First-principles data

IrPd (No. 123) / PW91 (remark: doubtful: it includes the strain energy of another functional's geometry) / energy of mixing from Pd and Ir in the Fm-3m structure: 179.0 meV/atom